O6PtY2Zn [R-3]; MACE-MPA-0 (machine-learned potential); volume per atom: 12.5 Å^3/atom